Simulation summary

monoclinic TiTa5 (C2/m) was studied in r²SCAN, where its density of states within about 0.2 eV of the Fermi energy equals 1.427 states/eV per atom.
tetragonal Cu3AsTe4 (I-42m) was studied in LDA, where its density of states within about 0.2 eV of the Fermi energy equals 0.442 states/eV per atom.
tetragonal NiCu2In (P4/mmm) was studied in optB86b-vdW, where its density of states within about 0.2 eV of the Fermi energy equals 0.478 states/eV per atom and its mean magnitude of the group velocity on the Fermi surface equals 6.064 10⁵ m/s.
orthorhombic Hf2ZrN (Immm) was studied in HSE06, where its density of states within about 0.2 eV of the Fermi energy equals 0.363 states/eV per atom and its mean magnitude of the group velocity on the Fermi surface equals 4.411 10⁵ m/s.